Calculated properties

[r²SCAN] TiNb4C3 (space group P6_3/mmc, #194), at a pressure of 16 GPa: volume per atom = 12.5 Å^3/atom
[MS-PBEl] Sr2Ca2Sb2S (space group I4/mmm), +6.75% shear strain between [001] and [110]: directional harmonic mean hole mass ⟨1/m_h*⟩⁻¹ = 0.359 m0, strain energy = 9.106 meV per atom, shearing stress (τ) = 1.264 GPa
[PET-OMat-S (machine-learned potential)] BeHg2SeTe2 (space group P3m1, #156): enthalpy of formation = -0.13 eV atom⁻¹
[LDA] Ga3Y (space group Pm-3m, #221): volume per atom = 18.0 Å^3/atom
[rVV10] rock-salt AlN, [001] axis strained uniaxially by -1.5%: directional harmonic mean hole mass ⟨1/m_h*⟩⁻¹ = 0.598 m0, strain energy = 1.924 meV per atom, uniaxial stress (tension positive) = -4.876 GPa
[GGA-PBEsol] Zn2SiO4-V (space group Imma, #74), -3.6% (100) biaxial strain: CBM effective mass = 0.31 m0
[TASK] AsS (space group C2/c), at 4.5 GPa: directional harmonic mean hole mass ⟨1/m_h*⟩⁻¹ = 0.579 m0
[TM] CdZnCsBO3Cl2 (space group R3, #146), at a pressure of 0.5 GPa: calculated minimum direct band gap = 3.665 eV